formula  symmetry  theory  result  experiment
BaPb2(AsO4)2  R-3m  DFT-r2SCAN  density 7.16 g/cm³; energy above competing phases 24 meV/atom; cohesive energy 4.57 eV/atom  -
cubic ZnIr  Pm3̄m, #221  DFT-r2SCAN  density 15.81 g/cm³; energy above competing phases 70 meV/atom; cohesive energy 4.47 eV/atom; states at Fermi level 0.79 per eV per atom  -
tetragonal SrRb₂Cl₄  I4/mmm, #139  r²SCAN+D3  density 2.59 g/cm³; energy above competing phases 78 meV/atom  -
cubic AuYBa₂O₆  Fm3̄m, #225  DFT-r2SCAN  density 7.39 g/cm³; energy above competing phases -11 meV/atom; cohesive energy 5.19 eV/atom  -
tetragonal GaTlCl₄  I4₁/a, #88  DFT-r2SCAN  density 3.87 g/cm³; energy above competing phases 6 meV/atom; cohesive energy 3.05 eV/atom  -
rhombohedral Nb₃Ga₇Cd₆O₂₄  R3̄c, #167  DFT-r2SCAN  density 6.25 g/cm³; energy above competing phases 22 meV/atom; cohesive energy 4.91 eV/atom  -
cubic GeTe  Fm-3m  optB86b-vdW  density 6.25 g/cm³; energy above competing phases 14 meV/atom  density = 6.19 g/cm³ (β, cubic)
triclinic ordered AgTe₀.₂₅Se₀.₇₅S  P1, #1  DFT-r2SCAN  density 5.28 g/cm³; energy above competing phases 56 meV/atom; cohesive energy 2.79 eV/atom  -